First-principles data

With DFT-PBEsol, we obtain for epitaxial Pt strained to the in-plane lattice of Rh(100) (remark: the same calculation in r2SCAN+rVV10 missed its lab check on wetting) a differential formation energy per atom of monolayer 1, unstrained bulk metal reference (wetting if negative) of -0.38 eV, an energy cost per atom of growing monolayer 2 from strain-free bulk metal of 0.06 eV, an energy cost per atom of growing monolayer 3 from strain-free bulk metal of 0.07 eV, a change in surface free energy from the first ML at 0 K, with the metal chemical potential set to the bulk metal of -0.85 J/m² and an energy per atom to bury the first monolayer beneath the top substrate layer of 0.41 eV.